First-principles data

Crystal	Case	Theory	Remark	Activation barrier (from the adsorbed state) [eV]	Transition-state energy (relative to the separated reactants) [eV]	Reverse barrier (from the adsorbed products) [eV]	Overall barrier (largest rise from any state to a later one, desorption included) [eV]
α-cristobalite SiO2(101) with 4.9 single Si-OH groups per nm²	reaction O-AlMe(OiPr)* + H → O-AlMe* + iPrOH (ligand's removal by a hydrogen atom; following O-H* + AlMe2(OiPr) → O-AlMe(OiPr)* + CH4; the grafted Al is bonded to one O and one OH of the surface), 1.63 nm² surface cell	rev-vdW-DF2//r²SCAN+rVV10	not checked against measurements	0.68	0.60	0.46	0.86
hydrogen-terminated silicon (111) with one Si-H bond per top-layer atom	etch step (*Si)SiBr3 + HCl(g) → *SiH + SiBr3Cl(g) (HCl breaking the last Si-Si back bond), 1.15 nm² surface cell	RPBE//r²SCAN+rVV10	r2SCAN+rVV10 missed its lab check on barriers	2.28	2.32	3.24	2.32